Q: What does optB88-vdW//rev-vdW-DF2 give for OH-covered Si-terminated IrSi(011) (cell axes b < a < c) (1.57 nm² cell) (remark: not checked against measurements; may be far too high, as forms that rebuild the surface were set aside)?
A: The ΔE_f per adsorbate at 6.4 nm^-2 vs. H₂O(g) and H₂(g), mean is -1.15 eV.